Computed values

| formula | space group | case | theory | remark | result |
|---|---|---|---|---|---|
| PtPd3Co4 | I4/mmm | - | LDA | - | density of states within about 0.2 eV of the Fermi level 1.205 states/eV per atom; spin polarisation near the Fermi level -73.70 %; largest spin moment on one atom 1.800 μB |
| niobium manganese telluride (NbMn₂Te₆) | #12 | - | rVV10 | - | density of states within about 0.2 eV of the Fermi level 0.469 states/eV per atom; spin polarisation near the Fermi level -39.99 %; largest spin moment on one atom 2.591 μB |
| Zr2Ir2Zn | P4/mbm | - | r2SCAN | - | density of states within about 0.2 eV of the Fermi level 0.760 states/eV per atom |
| zirconium gallium boride (Zr₂GaB) | #166 | -0.5% biaxial strain parallel to (112̄0) | MS0 | - | density of states within about 0.2 eV of the Fermi level 0.432 states/eV per atom; mean Fermi velocity 5.041 10⁵ m/s |
| Ba₂CaAu intermetallic | #59 | - | LAK | - | density of states within about 0.2 eV of the Fermi level 1.149 states/eV per atom |
| CaZrPI | #160 | with the lattice vectors of SrZrPI | HSE06 | doubtful: the average over energy may be far from the value at the Fermi level itself, and can even change the other way | density of states within about 0.2 eV of the Fermi level 0.212 states/eV per atom |
| hafnium scandium gallium nitride (Hf₄ScGaN₂) | #187 | - | MS1 | - | density of states within about 0.2 eV of the Fermi level 0.446 states/eV per atom |
| B19 MoPt | - | +3% biaxial strain parallel to (001) | r2SCAN+rVV10 | - | density of states within about 0.2 eV of the Fermi level 0.764 states/eV per atom; mean Fermi velocity 3.529 10⁵ m/s |
| VNbCN | #12 | - | PBEsol | - | density of states within about 0.2 eV of the Fermi level 0.394 states/eV per atom |
| 1T-vanadium(IV) sulfide | - | - | LDA (VWN) | - | density of states within about 0.2 eV of the Fermi level 0.731 states/eV per atom; mean Fermi velocity 3.139 10⁵ m/s |
| MgLa2CoAg | P4/mmm | - | PBEsol | - | density of states within about 0.2 eV of the Fermi level 0.651 states/eV per atom |
| Zr₃Se₅Te | #146 | -3% biaxial strain parallel to (0001) | r2SCAN+D3(BJ) | - | density of states within about 0.2 eV of the Fermi level 0.056 states/eV per atom; energy relative to the unstrained cell 20.58 meV/atom; mean in-plane stress, positive in tension -4.196 GPa |